amorphous oxide with a metal composition of In:Ga:Zn = 2:1:2, O atom (of a hydroxyl; neighbours Zn at 1.94 Å (which has 4 O), In at 2.06 Å (5 O); H at 0.979 Å; 0.98 Å from the defect) at interstitial H (charge +1; as a hydroxyl; nearest metals Zn at 2.5 Å, Zn at 2.5 Å, Zn at 2.5 Å, In at 2.6 Å and In at 2.7 Å) / r²SCAN with half a core hole (remark: such values missed their lab check; a learned potential made the glass; the structure isn't a minimum in HSE06) / O K-edge absorption onset shift relative to the same atom without the defect: 1.36 eV / O K-edge absorption centroid shift relative to the same atom without the defect: 1.49 eV
single gas-phase pair of neutral F and Cd atoms, lowest electronic state obtained, classical binary collision, repulsive part of the potential only, fluorine on cadmium at rest, incident energy in the lab frame / scalar-relativistic r²SCAN (remark: not checked against measurements) / nuclear stopping cross section per target atom at a projectile energy of 117 eV: 90.0 eV Å² / nuclear stopping cross section per target atom at a projectile energy of 351 eV: 159 eV Å² / nuclear stopping cross section per target atom at a projectile energy of 1169 eV: 265 eV Å² / nuclear stopping cross section per target atom at a projectile energy of 3507 eV: 369 eV Å²
Ce-doped polar orthorhombic Hf0.5Zr0.5O2 (Pca2₁) with Ce on 6.25% of cation sites, coherently strained (111) film, -3% biaxial, disorder represented by one Hf15Zr15Ce2O64 quasirandom cell, single ferroelectric domain, 1-axis long, 3-axis parallel to the fluorite-referenced polarization / DFT (LDA) (remark: not checked against measurements) / piezoelectric constant e33: -2.69 C m⁻² / piezoelectric constant e31: -0.87 C m⁻² / piezoelectric constant e32: -1.87 C m⁻² / piezoelectric constant e15: 0.00 C m⁻² / piezoelectric constant e24: 0.90 C m⁻²
W(110) with its terrace covered by 8.0 F per nm², etch step *WF3 + *F → WF4(g) (the W is an adatom, and takes F from the terrace), lateral cell area of 1.13 nm² / RPBE//r²SCAN+rVV10 (remark: not checked against measurements) / energy of reaction to the adsorbed products, desorption energy not included: 0.11 eV
zinc-blende CdS (space group F-43m), interstitial W / r²SCAN with HSE06 band edges (remark: a lower state may be missing; a further charge may be stable) / highest stable charge q: 4 e / lower end of the stable charge-state range: 0.00 e
free-standing (101) slab of tetragonal (P42/nmc) HfO2 with 5 cation layers, indexed with a = 3.6 Å, b = 3.6 Å, c = 5.2 Å, O adatoms in a peroxo configuration, 4 per 45 Å² cell on each face / r²SCAN+rVV10 (remark: not checked against measurements; the film left that phase as it relaxed, and what it became depends on the search) / mean bond length of peroxide O bound to 3 cations (at the face with the lower vacuum level): 2.22 Å / mean Bader charge of peroxide O bound to 3 cations (at the face with the lower vacuum level): -0.75 e
c-silicon, cadmium on a lattice site, charge state -2 / DFT-r2SCAN (remark: such values missed their lab check; one k-point can split like atoms by about 0.3 eV; the frozen core may make Si's shifts 10 to 20% too large) / silicon 2p initial-state chemical shift in binding energy, referenced to the perfect lattice and averaged over the 3 atoms in the lower-valued of 2 distinct sets lying 2.5 Å from the centre of the defect: -1.31 eV / Si 2p BE shift vs. defect-free bulk in the initial-state approximation (single atom 2.5 Å from the defect centre, higher-valued of 2 environments at this distance): -1.25 eV / initial-state Si 2p core-level binding-energy shift relative to the perfect crystal, averaged over 11 atoms 3.9 Å from the defect center: -0.63 eV
Ni3Ga (space group Pm-3m), CSF on the (111) plane, 1/6[11-2] translation, with the structure then moved off ideal parallel to the fault plane / RPBE on r²SCAN geometries (remark: the same calculation in r2SCAN missed its lab check) / fault energy per unit area: 126 mJ/m²
elementary step Ti(NH3)Cl3* → Ti(NH3)Cl2* + Cl* at the N/Ti-terminated (100) surface of TiN / harmonic transition-state theory on rev-vdW-DF2 (remark: this method missed its lab check on barriers) / log10(k_1/s⁻¹), forward step, T = 200 °C: 3.0 / log10(k_1/s⁻¹), forward step, T = 300 °C: 4.9 / log10(k_1/s⁻¹), forward step, T = 400 °C: 6.2
Si–O bond cleavage in the silicon oxynitride cluster model SiF3-OSi(NH2)3 by HF2⁻ in aqueous solution, microsolvated by 3 extra waters, 1 mol/L etchant, associative route / ωB97M-V/C-PCM//B3LYP-D4 (remark: this method missed its lab check; the change with temperature is unreliable) / log10 of the per-bond transition state theory rate in s⁻¹ at 80 °C in 1 M etchant: 3.8
gaseous GeF4(OH2), name: aquatetrafluorogermanium / ωB97X-D3(BJ) / zero-point energy: 0.957 eV / lowest harmonic wavenumber ν̃_min: 100 1/cm / maximum harmonic vibrational wavenumber: 3906 1/cm
tungsten semicarbide (space group P-31m), Cu impurity, rich limits from the elemental reference phases or the onset of spontaneous vacancy formation, neglecting secondary compound phases / RPBE on r²SCAN geometries (remark: not checked against measurements) / equilibrium activation energy for diffusion by the interstitial mechanism, relative to its most stable site (W-rich limit): 4.12 eV / equilibrium activation energy for diffusion by the interstitial mechanism, relative to its most stable site (C-rich limit): 4.17 eV
wurtzite gallium(III) nitride, palladium on the gallium site, most stable configuration of each charge state / DFT-r2SCAN (remark: not checked against measurements) / relaxation volume ΔV_rel of the +1 charge state, Fermi energy at the valence band edge: 5.1 Å^3 / relaxation volume of the defect with charge +1, electron chemical potential at the CBM: 10.9 Å^3 / slope of defect formation energy vs. (001) biaxial tensile strain, charge state +1, Fermi level at VBM: -187 meV/% / formation energy change per unit tensile strain under [100] uniaxial stress, q = +1, E_F at the valence band maximum: -63 meV/%
ligand-exchange pathway from TiF4 + SiH2I2 to TiF3I + SiH2FI in the gas phase / r²SCAN-D4//ωB97X-D3(BJ) (remark: not checked against measurements) / enthalpy of the singlet transition state relative to the separated reactants at 298 K: 58.7 kJ mol⁻¹
adlayer of tmeda on Co/Si-terminated CoSi(100), 1.17 nm² cell, tmeda: tetramethylethylenediamine / optB88-vdW//rev-vdW-DF2 (remark: not checked against measurements) / mean adsorption energy per adsorbate at 0.9 per nm² (negative values mean binding): -2.11 eV / mean adsorption energy per adsorbate at 1.7 per nm² (negative values mean binding): -1.73 eV / mean adsorption energy per adsorbate at 2.6 per nm² (negative values mean binding): -1.37 eV
hydroxylated α-Al2O3(0001) (15.3 bridging OH/nm²), band of the antisymmetric deformation of CH3 bonded to C (mixed with the antisymmetric deformation of CH3 bonded to O; 4 modes per cell) at the reacting site after the step O-H* + Hf(MeCp)2Me(OMe) → O-Hf(MeCp)2(OMe)* + CH4, lateral cell size 1.4 nm² / DFT-PBEsol (remark: such values missed their lab check in r2SCAN+rVV10; the product may have lower forms) / intensity-weighted harmonic frequency ΣI_iω_i/ΣI_i: 1415 1/cm